We ran transition-state theory on rev-vdW-DF2//r²SCAN+rVV10 on the reaction O-H* + SiMe3Cl → O-SiMe2Cl* + CH4 (first ligand exchange) on α-cristobalite SiO2(101) with 4.9 single silanols per nm² (1.63 nm² cell) (remark: r2SCAN+rVV10 missed its lab check on barriers; a lower path may exist; other bonds change too) and found that its common logarithm of the barrier-crossing frequency per free site, in s⁻¹, from the gas at 1 Torr and 100 °C is -18.2, its common logarithm of the barrier-crossing frequency per free site, in s⁻¹, from the gas at 1 Torr and 200 °C is -14.2, its common logarithm of the barrier-crossing frequency per free site, in s⁻¹, from the gas at 1 Torr and 300 °C is -11.7, its common logarithm of the barrier-crossing frequency per free site, in s⁻¹, from the gas at 1 Torr and 400 °C is -9.8, its log10 k_ads→TS (k in s⁻¹) at 100 °C is -12.4 and its log10 k_ads→TS (k in s⁻¹) at 200 °C is -7.2. We ran r²SCAN+rVV10 on a slab model of the orthorhombic Pca21 HfO2 (001) surface (free-standing, 6 cation layers) (polar axis c, at -1.5% biaxial strain, with 1 × (OH⁻ added on the positive face and H⁺ added on the negative face) per 25 Å² cell) (remark: not checked against measurements; sensitive to the arrangement of H; the k-mesh can miss a band edge) and found that its depth of the bulk conduction band minimum below the vacuum level of the positive polar face is 1.89 eV and its electron affinity from the bulk CBM at the negative polar surface is 2.22 eV. When V_O with added N near the a-Al2O3/a-In3GaZn2O8 interface (0.4 Å into the amorphous Al2O3 from interface 2) is calculated with HSE06 (remark: one site in one model), the net magnetic moment (spin only) in charge state +3 is 2 μ_B, the nearest-neighbour distance of the N atom (N–O), q = +3 is 1.233 Å, the Q(N) from IAO analysis, charge state +3 is -0.20 e and the largest atomic Hirshfeld spin population, on N, charge state +3 is 1.15 μ_B. When dissociative electron capture by Co(CO)(NO) in the gas phase giving Co(CO) + NO⁻ is calculated with ωB97M-V//ωB97X-D3(BJ) (remark: not checked against measurements; spin-contaminated), the reaction threshold energy from thermochemistry at 0 K is 1.78 eV. We ran ωB97M-V//ωB97X-D3(BJ) on the gas-phase ligand exchange Ni(acac)2 + BH3 → NiH(acac) + BH2OC(CH3)(CHC(CH3)(O)) (acac: acetylacetonate) (remark: not checked against measurements; a ground state's spin is unsure) and found that its reaction enthalpy ΔHr (298 K) is -7.0 kJ mol⁻¹, its free enthalpy of reaction ΔrG at 100 °C and 1 bar is -16.4 kJ mol⁻¹, its free enthalpy of reaction ΔrG at 200 °C and 1 bar is -19.8 kJ mol⁻¹, its free enthalpy of reaction ΔrG at 300 °C and 1 bar is -23.3 kJ mol⁻¹ and its free enthalpy of reaction ΔrG at 400 °C and 1 bar is -26.9 kJ mol⁻¹. We ran r²SCAN on an In atom (neighbours O at 2.04, 2.10, 2.11 and 2.18 Å; nearest metal Zn at 2.94 Å; 2.47 Å from the defect) at an O vacancy (charge +1; the missing O was bonded to 3 In and 1 Zn; nearest metals In at 2.1 Å, Zn at 2.2 Å, In at 2.3 Å, In at 2.5 Å and Ga at 3.3 Å) in amorphous oxide with a metal composition of In:Ga:Zn = 2:1:1 (remark: not checked against measurements; a learned potential made the glass; it may ionize in a larger cell; this method's Ga and In couplings were 30 to 70% too small in two measured radicals; the isotropic part lacks core polarization; this form is never the stable one in HSE06) and found that its ¹¹⁵In Fermi contact hyperfine coupling is 310 MHz, its smallest-magnitude principal value of the ¹¹⁵In hyperfine tensor is 307 MHz, its principal value of A(¹¹⁵In) with the second-largest magnitude is 308 MHz and its largest-magnitude principal value of the ¹¹⁵In hyperfine tensor is 316 MHz. When the electron-induced cleavage of a free CoCl(OH) molecule into neutral CoCl, the OH⁺ fragment ion and 2 outgoing electrons is calculated with PBE0-D3(BJ)//ωB97X-D3(BJ) (remark: not checked against measurements), the reaction threshold energy from thermochemistry at 0 K is 17.02 eV. When the Ti_i defect in tetraboron carbide [Cm] is calculated with r²SCAN with HSE06 band edges (remark: a lower state may be missing), the zero-phonon line for hole capture in charge state 0 is 2.09 eV, the E_rel (h⁺ capture at q = 0) is 0.75 eV, the average phonon energy for hole capture in charge state 0 is 56 meV and the emission bandwidth at 300 K for hole capture by a center of charge 0 is 0.54 eV. We ran HSE06 (relaxed in HSE06) on amorphous gallium zinc oxide (Ga:Zn = 2:1 in atomic ratio) with interstitial oxygen (at a site where it rests at charge 0 as a peroxide ion, with O bonded to Ga at 1.89 Å, Ga at 2.00 Å, Zn at 2.45 Å, and O bonded to Zn at 1.97 Å, Ga at 2.07 Å, Fermi level at the conduction band minimum, against ½O2) (remark: a learned potential made the glass; not checked against measurements, and a related check on crystals missed; one site in one model) and found that its defect formation energy E^f[X^q] for q = 0 is 1.12 eV, its defect formation energy E^f[X^q] for q = -1 is 0.15 eV and its defect formation energy E^f[X^q] for q = -2 is -1.77 eV. When the reaction Si-O + H2O → Si-OH + H-O of one molecule with one Si-O bond in a-La2Si2O7 (at one 1.64 Å bond picked as typical, with the attacked Si bonded to 4 O, and the leaving O to 1 Si and 2 La at angles of 95° and 118° to the bond, with the molecule beside it, before it reacts) is calculated with r²SCAN+rVV10 (remark: a learned potential made the glass; other bonds change too), the QTAIM charge of the attacked Si center is 3.22 e, the atoms-in-molecules (AIM) net charge of the leaving oxygen is -1.50 e, the QTAIM charge of the molecule's O atom is -1.32 e and the Bader charge on the transferred H atom is 0.66 e. When AlMe2(OiPr) adsorbed on bare CoSi2(111), ending in a Si-Co-Si trilayer (coverage 0.91 per nm², reacted: split into AlC4H10O (on Co and Si) and CH3 (on Si), 1 Al-C bond opened) is calculated with r²SCAN+rVV10 (remark: not checked against measurements; counts from the monomer, though the vapour can be largely dimers; other products may be lower), the reactive chemisorption energy, gas-phase reference (negative = exothermic) is -3.21 eV. We ran LAK on interstitial H in a stack of orthorhombic Hf0.5Zr0.5O2 between TiN(111) electrodes with 5.6 more O per nm² (5.6 Å from the electrode's outer plane at interface 1, in the orthorhombic Hf0.5Zr0.5O2, 6.3×10¹³ per cm²) (remark: one site in one model; only one void was searched; not checked against measurements) and found that its E_f at the electrode's EF (H2 molecule reference) is -0.05 eV. We ran LDA on r²SCAN+rVV10 geometries on a free-standing (100) film of 6 cation layers cut from polar orthorhombic (Pca21) Hf0.5Zr0.5O2 (polar axis c, Hf and Zr in alternate planes, 1×2 cell, bare, doped with 2 N for O and 1 O vacancy per 51 Å² cell, dopants in the outermost cation layer at the face with the lower vacuum level before doping) (remark: not checked against measurements; the doped film is only metastable) and found that its reaction energy for N doping by NH3 with H2O given off is 2.788 eV per N and its doping-induced change in the vacuum-level step (face with the higher undoped vacuum level minus face with the lower) is -0.10 eV. When the gas-phase dissociation ZnMe(CH2Ph)⁻ → Zn(CH2Ph) + CH3⁻ is calculated with ωB97M-V//ωB97X-D3(BJ) (remark: not checked against measurements; the ion is at best metastable), the dissociation energy (T = 0 K) is 2.82 eV. When an unsupported (101) thin film of I41/amd anatase TiO2 with a thickness of 4 metal-atom layers (2×1 cell, with 4 H2O taken up on each face per 39 Å² cell) is calculated with r²SCAN+rVV10 (remark: not checked against measurements), the layer-averaged bond length for cation layer 1 (layer 1 outermost, both faces averaged) is 1.941 Å and the layer-averaged bond length for cation layer 2 (layer 1 outermost, both faces averaged) is 1.944 Å. We ran LAK on r²SCAN geometries on an In atom (bonded to 6 O and 1 H; to 6 O without the defect; 2.22 Å from the defect) at interstitial H (charge -1; as H on metal; nearest metals In at 1.8 Å, In at 2.2 Å, Ga at 2.3 Å, In at 2.6 Å and Ga at 3.5 Å) in amorphous In-Ga mixed oxide with a molar In-to-Ga ratio of 2:1 (remark: such values missed their lab check, which had only other elements; a learned potential made the glass; usually not the lowest form at this charge) and found that its ¹¹⁵In quadrupole coupling C_Q (eQV_zz/h) is -219 MHz.